At the r²SCAN level, orthorhombic TaZrCo4Si4 (space group Cmmm) shows a frequency of the lowest Γ-point optical mode (negative values denote imaginary frequencies) of 103.4 1/cm.